Computed values

G0W0@r2SCAN gives Li2MgB4C4 (space group C2/c) a calculated fundamental band gap from G₀W₀ of 1.98 eV.